Computed values

[LAK on r²SCAN geometries] amorphous form of InGaZnO4, O atom (bonded to 2 In and 1 Zn; 3.61 Å from the defect) at an O vacancy (charge +2; the missing O was bonded to 1 In, 1 Ga and 1 Zn; nearest metals In at 2.1 Å, Ga at 2.3 Å, Zn at 2.4 Å, In at 3.0 Å and In at 3.4 Å) (remark: such values missed their lab check; a learned potential made the glass): quadrupole coupling C_Q of ¹⁷O = 4.32 MHz
[HSE06 on r²SCAN geometries] non-crystalline In-Zn oxide of metal composition In:Zn = 1:3, O atom (bonded to 1 In and 3 Zn at 1.97 to 2.16 Å) (the higher in coupling of 2 such), defect-free, melt-quenched sample 3 (remark: such values missed their lab check; a learned potential made the glass): quadrupole coupling C_Q of ¹⁷O = -1.31 MHz
[r²SCAN] amorphous In-Ga-Zn oxide (In:Ga:Zn = 1:1:2), O atom (bonded to 2 Ga and 1 Zn at 1.84 to 2.00 Å) (the lower in coupling of 2 such), defect-free, quenched sample 5 (remark: such values missed their lab check; a learned potential made the glass): quadrupole coupling C_Q of ¹⁷O = 5.29 MHz, field-gradient asymmetry η = 0.38
[r²SCAN] amorphous In-Ga-Zn oxide (In:Ga:Zn = 1:2:1), O atom (bonded to 2 In and 1 Ga; to 2 In and 2 Ga without the defect; 2.52 Å from the defect) at interstitial H (charge -1; as a hydroxyl; nearest metals Ga at 2.4 Å, In at 2.5 Å, Ga at 2.8 Å, Ga at 2.9 Å and In at 3.0 Å) (remark: such values missed their lab check; a learned potential made the glass; it may ionize in a larger cell; metals trap two of the electrons, and in HSE06 such forms are almost never as stable as charge +1; includes a lasting rearrangement of the glass): quadrupole coupling C_Q of ¹⁷O = 4.69 MHz, field-gradient asymmetry η = 0.47